r²SCAN+rVV10 predicts that the reaction SiH3CH3(g) → SiH2CH3* + H* (dissociative adsorption; SiH2CH3 goes to the Ge atom and H to the Si atom) at the two atoms of one dimer (bare Si and bare Ge) on clean Si(001)-2×1 (2.36 nm² cell) (remark: not checked against measurements) has an adsorption energy of the reactant before it reacts (negative values mean binding) of -0.66 eV and an E(product) − E(separated reactants) of -2.05 eV.

ωB97M-V predicts that the gas-phase reaction Pb(OEt)4 → Pb(OH)(OEt)3 + C2H4 (remark: not checked against measurements) has a ΔH^‡(298 K), single step of 245.8 kJ mol⁻¹, a one-step Gibbs energy of the transition state relative to the reactants at 298 K and 1 bar of 242 kJ mol⁻¹, a one-step Gibbs energy of the transition state relative to the reactants at 500 K and 1 bar of 240 kJ mol⁻¹, a one-step Gibbs energy of the transition state relative to the reactants at 700 K and 1 bar of 237 kJ mol⁻¹ and a single-step entropy of the transition state relative to the reactants at 298 K and 1 bar of 13 J/(mol K).

r²SCAN+rVV10 gives the etch step (*Si)SiCl3 + Cl(g) → *Si• + SiCl4(g) (Cl• breaking the last Si-Si back bond) on mono-H-terminated Si(111), one H per top-layer Si (surface area of 1.15 nm² per cell) (remark: this method missed its lab check on barriers; a barrierless path may exist; a lower path may exist; semilocal DFT tends to lower or remove radicals' barriers; the saddle covers only part of the step; the saddle may be that of another motion; without the halogen atom's spin-orbit coupling) a transition-state energy relative to the separated reactants of -0.32 eV.

HSE06 on r²SCAN+rVV10 geometries predicts that a freestanding ZrO2 membrane with (011) faces and 3 cation layers, derived from the polar oIII polymorph (Pca2_1) (uncapped clean surfaces, c-axis polar, sides named for the polarization inherited from the bulk on cutting) (remark: not checked against measurements) has a bulk energy difference ΔE, parent phase minus monoclinic (P21/c) phase of 62.7 meV per cation.

LAK on r²SCAN geometries predicts that an In atom (neighbours O at 2.04, 2.12, 2.16, 2.21 and 2.23 Å; nearest metal Ga at 2.97 Å; 4.86 Å from the defect) at an O vacancy (charge +1; the missing O was bonded to 2 In and 1 Ga; nearest metals Ga at 1.7 Å, In at 1.9 Å, In at 2.7 Å, Ga at 3.1 Å and Ga at 3.2 Å) in amorphous In-Ga oxide (In:Ga = 1:1) (remark: a learned potential made the glass; this form is never the stable one in HSE06) has a site-projected s spin magnetisation (PAW sphere) of 0.002 electrons, a p-projected spin density integrated over the atomic PAW sphere of 0.002 electrons and a d-orbital spin population in the atom's PAW sphere of 0.001 electrons.

rev-vdW-DF2 gives the reaction cyclo[CH(CH(CH3)2)CH2CH2CH(CH3)CH2CH2]* → cyclo[C(CH(CH3)2)CH2CH2CH(CH3)CH2CH2]* + H* on Ru(10-15) (remark: not checked against measurements) a reaction energy with each species adsorbed separately of -0.18 eV.

LAK on r²SCAN geometries gives an O atom (bonded to 1 In and 2 Zn; 3.67 Å from the defect) at interstitial H (charge -1; as a hydroxyl; nearest metals Zn at 2.4 Å, Zn at 2.5 Å, In at 2.6 Å, Zn at 2.7 Å and In at 2.9 Å) in In-Zn-O in the amorphous phase (In:Zn at. ratio 1:5) (remark: such values missed their lab check; a learned potential made the glass; it may ionize in a larger cell; metals trap two of the electrons, and in HSE06 such forms are almost never as stable as charge +1) a ¹⁷O QCC (C_Q) of 3.60 MHz.

PBEsol on HSE06 geometries predicts that the H_i–F_O center in α-aluminium oxide (charge -1, spin 1/2, about C1 symmetry, nucleus: F with 2 Al at 1.82 to 1.95 Å and 1 H at 2.00 Å, part of the defect, 2.87 Å from the atom with the most spin) (remark: this charge is never the stable one) has a site spin magnetisation (Voronoi-cell integration) of 0.065 electrons.

RPBE ΔSCF on r²SCAN+rVV10 geometries predicts that a C atom (bonded to 2 H and C, and to Ni of the surface; one of 2 alike) of intact adsorbed C2H4 on clean NiAl(110) slab (areal coverage of 1.08 per square nanometer) (remark: its lab check passed, but had no case like this) has a binding energy of the C 1s photoemission line (zero at the Fermi level, calibrated using one measured line) of 283.98 eV.

ωB97M-V//ωB97X-D3(BJ) predicts that the loss of SH from Sc(SH)3 to give Sc(SH)2 in the gas phase (remark: not checked against measurements) has a D_0 of 3.87 eV.

LAK on r²SCAN geometries predicts that a Ga atom (bonded to 5 O; 3.38 Å from the defect) at an O vacancy (charge +2; the missing O was bonded to 2 Ga and 1 Zn; nearest metals Ga at 2.3 Å, Zn at 2.6 Å, Ga at 3.0 Å, Ga at 3.4 Å and Zn at 3.4 Å) in amorphous form of InGaZnO4 (remark: such values missed their lab check; a learned potential made the glass) has a NQCC C_Q for Ga-71 of 8.3 MHz.

ωB97M-V//r²SCAN+rVV10 predicts that the reaction [C2H3O2]* + Ru(chd)(CO)3 → [C2H3O2]Ru(chd)(CO)2* + CO (Ru(chd)(CO)3 = tricarbonyl(1,3-cyclohexadiene)ruthenium) at a full inhibitor layer of acetic acid (bound by AcOH + OH* → C2H3O2* + H2O; 0.7 per nm²) on methylated amorphous SiO2 (a model of SiOCH), with 2.8 Si-CH3 and 1.4 OH per nm² (1.45 nm² cell) (remark: not checked against measurements; an unconfirmed saddle; one patch of a glass that a learned potential made; the slab may have a lower form) has a transition-state energy relative to the separated reactants of 1.14 eV and an activation barrier from the adsorbed state of 1.77 eV.